DFT results

Crystal  Symmetry  Case  Functional  Result
MnAuNiIn  P-43m  -  PET-OMat-S (machine-learned potential)  E_form -0.05 eV per atom
TiCoCl6  R3  -  optB88-vdW  maximum spin magnetic moment on a single atom 2.397 Bohr magnetons
TaWS2Se2  P3m1  uniaxial strain ∥ [1-100]: -1.2%  PBE+D3(BJ)  mean lateral strain ε_lat 0.233 %
MnSO4  F-43m  at 1.5 GPa  r2SCAN meta-GGA  calculated electronic band gap 4.08 eV